[PET-MAD-S 1.6 (machine-learned potential)] Rb2KNa3F6 (space group C2): ω_max(Γ) of the simulation cell = 379.3 cm^-1